First-principles data

crystal, symmetry, case, functional, remark, ΔE_sub [eV]
triclinic CaAu₁₀Ag₂, "P1̄, #2", "silver-site magnesium, substitution level 1/4", DFT (r2SCAN), -, -1.25
cubic WCr₄Al, "F4̄3m, #216", "chromium-site cobalt, substitution level 1/16", vdW-DF-C09, doubtful: it includes the strain energy of another functional's geometry, 0.21
trigonal Sc₂HfRu₃, "P3̄m1, #164", "ruthenium-site copper (next to 1 Hf and 7 Sc), substitution level 1/18", DFT (PBEsol), -, 0.06
CoSe, -, "selenium-site arsenic in a sheet, substitution level 1/18", SOGGA, -, 0.51
Cr3Si-type Mo₃Pt, -, "platinum-site nickel, substitution level 1/8", vdW-DF-cx, doubtful: it includes the strain energy of another functional's geometry, 0.55
Hf5Zr2C3N4, Cm, "Sn substituting for Zr (next to 3 C and 3 N), 1 in 6", PET-MAD-S 1.6 (machine-learned potential), -, 5.54
cubic Laves phase NbCo₂, -, "cobalt-site lead, substitution level 1/16", PET-OMat-S (machine-learned potential), -, 2.19
triclinic GeSi₃C₃Sn, "P1, #1", "carbon-site nitrogen (site 6 of 6), substitution level 1/12", DFT (r2SCAN), -, -0.43
orthorhombic SbAsS₃, "Pnma, #62", "sulfur-site selenium (2-fold site), substitution level 1/24", r2SCAN+D3(BJ), -, 0.09
monoclinic Ag₂HgSnS₂Te₂, "C2, #5", "mercury-site thallium, substitution level 1/4", WC, doubtful: it includes the strain energy of another functional's geometry, 0.35
delafossite AgInO₂, -, "silver-site calcium, substitution level 1/7", rev-vdW-DF2, doubtful: it includes the strain energy of another functional's geometry, -3.49
tetragonal YZrSb, "I4/mmm, #139", "antimony-site bismuth, substitution level 1/10", PET-OMat-S (machine-learned potential), -, 0.79
cubic Sc₂AgGa, "Fm3̄m, #225", "gallium-site platinum, substitution level 1/8", DFT (r2SCAN), -, -1.32
rhombohedral Al₂B₄N₅As, "R3, #146", "aluminum-site cadmium (site 2 of 2), substitution level 1/8", optPBE-vdW, doubtful: it includes the strain energy of another functional's geometry, 5.72
trigonal KSr₂Nb₃O₉, "P3̄m1, #164", "strontium-site calcium, substitution level 1/4", DFT (r2SCAN), -, 0.51
cubic ScFe₄Ga, "F4̄3m, #216", "scandium-site tungsten, substitution level 1/4", DFT (PBEsol), -, 1.10